Computed values

YScCu2Ga2 [P-3m1] by r2SCAN => ΔH_f -0.59 eV per atom